Task: estimate the r²SCAN+rVV10 result for the point defect v_{Sb}⁰ in monoclinic SbAs₃Te₆ (Cm).
Answer: vacancy-induced change in total magnetic moment 0.00 μB

Q: What does r2SCAN give for the point defect v_{In}⁰ in hexagonal Y-In compound Y₂In (P6₃/mmc)?
A: The vacancy-induced change in total magnetic moment is -0.52 μB.

Task: estimate the r²SCAN+rVV10 result for a neutral Ag vacancy in TlAgTe (I4/m).
Answer: vacancy-induced change in total magnetic moment 0.00 μB

Task: estimate the r²SCAN+U result for the point defect v_{O}⁰ in orthorhombic Mn₂Li₂Si₂O₇ (Ama2).
Answer: vacancy-induced change in total magnetic moment 0.00 μB